DFT results

c-C(CCH3)CCHCHCH on NiSi(111) with mixed Ni/Si termination by rev-vdW-DF2 (remark: this method missed its lab check) => formation energy (against CH4(g) and H2(g)) 7.05 eV
V_OH defect (one H inside an O vacancy) in amorphous InGaZnO4, mean over sites, Fermi level at the conduction band minimum, against ½O2 and ½H2 by HISS (remark: a learned potential made the glass; not checked against measurements) => formation energy (charge +1) 3.69 eV
COH adsorbed on the Al-terminated θ-CuAl2(001) surface by r2SCAN+rVV10//rev-vdW-DF2 (remark: the same calculation in rev-vdW-DF2 missed its lab check) => formation energy (against CH4(g), H2O(g) and H2(g)) 2.27 eV
Rh(CH3)(PF3)2 adsorbed on Al/Rh-terminated RhAl(110) by RPBE//rev-vdW-DF2 (remark: the same calculation in rev-vdW-DF2 missed its lab check) => formation energy (against Rh(s), CH4(g), HF(g), PH3(g) and H2(g)) -2.13 eV
F_O defect in a-In-Ga-Zn-O with a cation ratio of In:Ga:Zn = 2:1:1, at an O site originally bonded to Zn at 1.99 Å, Zn at 2.02 Å, In at 2.15 Å, In at 2.17 Å, Fermi level at the conduction band minimum, against ½F2 and ½O2 by HSE06 (remark: a learned potential made the glass; not checked against measurements; one site in one model) => formation energy (charge +1) -0.79 eV
Ta(CH3)3Cl adsorbed on Al-terminated Al3Ta(110) by RPBE//rev-vdW-DF2 (remark: the same calculation in rev-vdW-DF2 missed its lab check) => formation energy (against Ta(s), CH4(g), HCl(g) and H2(g)) 1.55 eV
interstitial H near the interface of Si0.5Ge0.5 on Si(001) with the Si0.5Ge0.5 coherently strained, 4.1 Å into the Si from interface 1, bonded to 2 Si at charge +1, bonded to 1 Si at charge -1, Fermi level at the VBM of Si0.5Ge0.5, against H2 molecules by HISS (remark: one site in one model; not checked against measurements) => formation energy (charge +1) 1.22 eV, formation energy (charge 0) 1.86 eV, formation energy (charge -1) 2.24 eV
an O vacancy near the interface of Si4O5N2 on Si(001), 0.6 Å into the Si from interface 2, at a site bonded to 2 Si, Fermi level at the VBM of Si, against O2 molecules by HISS (remark: one site in one model; a nearby site is lower; a lower state of another sort isn't counted; not checked against measurements) => formation energy (charge 0) 4.41 eV
CCHCHC adsorbed on Ru(0001) by optB88-vdW//rev-vdW-DF2 (remark: the same calculation in rev-vdW-DF2 missed its lab check) => formation energy (against CH4(g) and H2(g)) 3.55 eV
SiH3 adsorbed on the O-precovered (12.1 nm⁻²), Si-terminated (112) surface of tetragonal MoSi2, 1.24 nm² cell by rev-vdW-DF2 (remark: this method missed its lab check on clean surfaces; the surface itself rearranges; the layer has a lower arrangement that the search missed; may include a further rebuilding of the surface) => formation energy (against SiH4(g) and H2(g)) -0.20 eV, change in adsorption energy from the clean surface (positive if weaker) 0.59 eV
single-atom vacancy on body-centred cubic Mo(211), ideal cut by GGA-PBEsol (remark: not checked against measurements) => formation energy (against the bulk) 0.87 eV
SiCl adspecies on the Si termination of NiSi2(111) by rev-vdW-DF2 (remark: this method missed its lab check) => formation energy (against SiH4(g), HCl(g) and H2(g)) -0.87 eV
atomic hydrogen bound to Rh(211) in the presence of 2.2 preadsorbed Cp ligands per nm², 1.78 nm² cell by RPBE//rev-vdW-DF2 (remark: the same calculation in rev-vdW-DF2 missed its lab check on clean surfaces) => formation energy (against H2(g)) -0.31 eV
an O vacancy near the interface of HfO2 on Si(001), 5.2 Å into the amorphous HfO2 from interface 2, the lower (001) face of Si against HfO2, at a site bonded to 3 Hf, Fermi level at the VBM of Si, against O2 molecules by HISS (remark: one site in one model; not checked against measurements) => formation energy (charge +1) 5.75 eV, formation energy (charge 0) 7.09 eV
CH3CH2CH2 adsorbed on Al/Sc-terminated Al3Sc(111) by optB88-vdW//rev-vdW-DF2 (remark: the same calculation in rev-vdW-DF2 missed its lab check) => formation energy (against CH4(g) and H2(g)) 1.45 eV
CHCHC(CHC)CHCH* on Ni(111) by r2SCAN+rVV10//rev-vdW-DF2 (remark: the same calculation in rev-vdW-DF2 missed its lab check) => formation energy (against CH4(g) and H2(g)) 8.35 eV
CHCHCHC adsorbed on Si-terminated ZrSi2(021) (axes c < a < b) by rev-vdW-DF2 (remark: this method missed its lab check) => formation energy (against CH4(g) and H2(g)) 4.20 eV
Al(N(CH3)2)Cl adsorbed on Al/Ir-terminated IrAl(110) by r2SCAN+rVV10//rev-vdW-DF2 (remark: the same calculation in rev-vdW-DF2 missed its lab check) => formation energy (against Al(s), CH4(g), NH3(g), HCl(g) and H2(g)) -2.08 eV
Al self-adatom on fcc Al(110), in a larger cell of 160 sites, ideal cut by GGA-PBEsol (remark: not checked against measurements; this ideal face wouldn't be stable in equilibrium) => formation energy (against the bulk) 0.20 eV
CNH2 on the Si-terminated C49-TiSi2(021) surface (a < c < b) by optB88-vdW//rev-vdW-DF2 (remark: the same calculation in rev-vdW-DF2 missed its lab check) => formation energy (against CH4(g), NH3(g) and H2(g)) 1.46 eV
cyclo[C(CHC)CCHCHCH](ads) on Ir(111) by r2SCAN+rVV10//rev-vdW-DF2 (remark: the same calculation in rev-vdW-DF2 missed its lab check) => formation energy (against CH4(g) and H2(g)) 7.86 eV
SiH2 adsorbed at the Ru/Si-terminated (110) face of CsCl-type RuSi by rev-vdW-DF2 (remark: this method missed its lab check) => formation energy (against SiH4(g) and H2(g)) -0.82 eV
N on O's site in amorphous In-Ga-Zn oxide (In:Ga:Zn = 1:1:2), at an O site originally bonded to Ga at 1.84 Å, Ga at 1.88 Å, Zn at 1.97 Å, Fermi level at the conduction band minimum, against ½N2 and ½O2 by r²SCAN (remark: a learned potential made the glass; not checked against measurements, and a related check on crystals missed; a single hole may be bound too weakly; one site in one model) => formation energy (charge 0) 4.15 eV
CH3NH adsorbed on Si-terminated HfSi(210) (axes b < c < a) by optB88-vdW//rev-vdW-DF2 (remark: the same calculation in rev-vdW-DF2 missed its lab check) => formation energy (against CH4(g), NH3(g) and H2(g)) 0.10 eV